Computed values

compound, case, functional, remark, result
the reaction SiI* → I* + Si* on Si-terminated PtSi(011) (axes b < a < c), -, harmonic transition-state theory on rev-vdW-DF2, this method missed its lab check on barriers, "log10 of the forward rate constant in s⁻¹ (200 °C) 11.8; log10 of the forward rate constant in s⁻¹ (300 °C) 11.9; log10 of the forward rate constant in s⁻¹ (400 °C) 12.0; log10 of the backward rate constant in s⁻¹ (300 °C, per site at unit coverages) 9.5"
amorphous Ta2O5 with 4.7 OH per 100 Å² of surface, "tricarbonyl(trimethylenemethane)ruthenium adsorbed on a full inhibitor layer of acetic acid (bound by AcOH + OH* → C2H3O2* + H2O; 3.9 per nm²), supercell area 1.27 nm², p_gas = 10 Pa", transition-state theory on ωB97M-V//r2SCAN+rVV10, not checked against measurements; one patch of a glass that a learned potential made; the slab has a lower form; with estimated vibrations, "log10 of the equilibrium fractional coverage by the intact molecule, ignoring reactions (250 °C) -5.4"